{"formula": "BiF5", "sg": "P4/nbm", "xc": "r2SCAN+rVV10", "ΔHf [eV per atom]": -1.8}
{"formula": "Fe4Ac3LaO12", "sg": "Pm", "xc": "r2SCAN+U", "ΔHf [eV per atom]": -2.8}
{"formula": "NbGaO4", "sg": "Cm", "xc": "r2SCAN+U", "ΔHf [eV per atom]": -2.5}
{"formula": "SrEuS2", "sg": "R-3m", "xc": "DFT-r2SCAN", "ΔHf [eV per atom]": -2.4}
{"formula": "TiPO3F3", "sg": "P-1", "case": "treated as non-magnetic", "xc": "r2SCAN+rVV10", "ΔHf [eV per atom]": -3.1}
{"formula": "Lu3ScO6", "sg": "R3", "xc": "DFT-r2SCAN", "ΔHf [eV per atom]": -3.8}
{"formula": "Cd2CaAs2", "sg": "P-3m1", "xc": "HSEsol", "ΔHf [eV per atom]": -0.7}
{"formula": "Cr3Li2S6", "sg": "C2/m", "xc": "DFT-PBE", "ΔHf [eV per atom]": -0.9}
{"formula": "Sn2CsI5", "sg": "I4/mcm", "xc": "r2SCAN+rVV10", "ΔHf [eV per atom]": -0.9}
{"formula": "VFeO4-I", "xc": "r2SCAN+U", "ΔHf [eV per atom]": -2.1, "expt.": "formation enthalpy -277.72 kcal/mol (298 K)"}
{"formula": "Ba2AsI2", "sg": "C2/m", "xc": "r2SCAN+rVV10", "ΔHf [eV per atom]": -1.8}
{"formula": "Sc2HgLi2Te5", "sg": "P3m1", "xc": "r2SCAN+rVV10", "ΔHf [eV per atom]": -1.1}
{"formula": "CuZn(OH)3Cl", "sg": "P21/m", "xc": "r2SCAN+rVV10", "ΔHf [eV per atom]": -1.2}
{"formula": "Fr4SnPo2Se", "sg": "Cmc21", "xc": "r2SCAN+rVV10", "ΔHf [eV per atom]": -0.9}
{"formula": "PdCoRb2Cl6", "sg": "P4/mmm", "xc": "r2SCAN+U+rVV10", "ΔHf [eV per atom]": -1.4}
{"formula": "Pt2MgY", "sg": "P63/mmc", "xc": "DFT-r2SCAN", "ΔHf [eV per atom]": -1.1}